derived from Berry phases for the Born charges (r²SCAN+U) predicts that triclinic Ca₄CrV₃O₁₂ in P1̄ has a max. principal BEC of V of 10.30 e.